Simulation summary

## zinc(II) selenide, (110) surface, slab thickness = 12.0 Å
MACE-MPA-0+D3(BJ) (machine-learned potential) results
surface energy γ: 0.56 J/m2
lab value: surface energy = 0.6 J/m² ((110) face, fracture energy, fracture experiments)

## CoAgGe₂ in Pmc2₁
PET-OMat-S (machine-learned potential) results
ΔEf: 0.00 eV/atom

## Sr₃P₄ in Fdd2, (010) surface, slab thickness = 4.3 Å
optB88-vdW results
CBM depth below vacuum: 2.11 eV

## ordered Ga₀.₂Al₀.₈P in R3m, (112̄0) surface, slab thickness = 3.9 Å
DFT (PBE) results
ionization potential (IP): 5.95 eV

## rutile VO2 in P42/mnm
DFT (PBE) results
density of states N(E) averaged over approximately EF ± 0.2 eV: 0.513 states/eV per atom
near-EF spin polarization: 96.65 %
largest single-site spin moment (m_max): 1.051 μ_B

## SrMn₂P₂ in P3̄m1, (112̄0) surface, slab thickness = 7.5 Å
DFT-LDA results
density of states N(E) averaged over approximately EF ± 0.2 eV: 0.656 states/eV per atom
near-EF spin polarization: 9.11 %
largest single-site spin moment (m_max): 2.425 μ_B

## Ge4S2SeTe in Pm
DFT-LDA results
remark: doubtful: the gap is so narrow that the bands may be inverted
orientationally averaged effective hole mass (harmonic average): 0.197 m_e

## sodium thallide in Pm3̄m, (110) surface, slab thickness = 10.9 Å
PBE+D3(BJ) results
computed electronic band gap: 0.00 eV

## ordered In₀.₅Al₀.₅As₀.₅P₀.₅ in P3m1
DFT (PBE) results
volume per atom: 24.9 Å3/atom

## lautite (CuAsS), (001) surface, slab thickness = 8.1 Å
DFT-LDA results
work function φ: 4.99 eV

## ZnInAlS₄ in R3m
DFT (PBE) results
lattice parameter a: 3.953 angstrom
length of lattice vector c: 32.50 angstrom
calculated density: 3.800 g/cm3
avg. NN distance rNN: 2.407 angstrom
minimum nearest-neighbour distance: 2.284 angstrom

## ZrVS₂Se₂ in Pm, sheet, 2 ML
vdW-DF2 results
magnetic moment per atom: 0.18 μB per atom

## ordered Sn₀.₁₂₅Si₀.₃₇₅Ge₀.₅ in P4̄3m
PET-OMat-S (machine-learned potential) results
polycrystalline shear modulus in the Voigt-Reuss-Hill approximation: 43.67 GPa
modulus of elasticity (Hill average): 106.4 GPa
SiGe–SnGe mixing energy (F4̄3m endmembers as reference): 39.66 meV atom⁻¹
Poisson's ratio (Hill): 0.219
theoretical Vickers hardness (Hv, empirical model): 6.594 GPa
polycrystalline longitudinal elastic wave velocity vl: 5.301 km/s

## alpha-aluminium fluoride in R3̄c, neutral aluminum vacancy, 32-atom host supercell
DFT (PBEsol) results
net magnetic moment of the simulation cell (spin only): 3 μ_B
largest single-site spin moment (m_max): 0.400 μ_B

## ordered Zn₀.₅Cd₀.₅ in C2/m
DFT (PBEsol) results
density of states N(E) averaged over approximately EF ± 0.4 eV: 0.256 states/eV per atom
Drude plasma energy ħω_p averaged over directions: 8.350 eV
orientationally averaged ρλ figure of merit: 10.40 10⁻¹⁶ Ω m²
ΔE_mix vs. P63/mmc Zn and P63/mmc Cd: 66.32 meV atom⁻¹

## K₂AgInBr₆ in Fm3̄m
SevenNet-l3i5 (machine-learned potential) results
maximum phonon frequency at Γ (simulation cell): 168.4 cm-1